r2SCAN+rVV10 shifted to the HSE06 gap predicts that (H3O)CF3SO3 [P21/c] has an energy at which direct absorption first reaches 1 per micrometre of 9.16 eV, a computed absorption threshold measured from the band-gap energy of 0.56 eV, an energy at which direct absorption first reaches 10 per micrometre of 9.48 eV, a direct absorption coefficient at 589 nm of 0.00 per μm and a theoretical maximum power conversion efficiency of a 0.5 μm thick solar cell from direct absorption of 0.0 %.